First-principles data

| crystal | system | functional | remark | infrared intensity (per cell, field normal to the surface) [km/mol] |
|---|---|---|---|---|
| amorphous SiO2 with 4.1 OH per nm² | band of the antisymmetric deformation of CH3 bonded to Si (2 modes per cell) at the reacting site after the step O-H* + SiMe2(NMe2)2 → O-SiMe(NMe2)2* + CH4, 1.5 nm² cell | rev-vdW-DF2 | not checked against measurements; one small patch, and a learned potential made the glass; the product may have lower forms | 2.6 |
| 2×1-reconstructed (100) face of germanium with each row consisting of identically oriented OH–Ge–Ge–H dimers | band of the bend of OH bonded to Ge (the higher in wavenumber of 2 such; 2 modes per cell) at the reacting site after the step O-H* + SiMe3(NMe2) → O-SiMe3* + HNMe2, 1.3 nm² per periodic cell | r²SCAN+rVV10 | not checked against measurements; this method's intensities are noisy on Si and Ge, and weak ones by twofold or more; the product may have lower forms | 110 |